Calculated properties

When SiMe3(NMe2) adsorbed on Si(110), with one H on each top Si atom (molecular adsorbate, areal density 0.80 nm⁻²) is calculated with r²SCAN+rVV10, the shortest adsorbate-surface H···H contact (non-bonded) is 2.29 Å.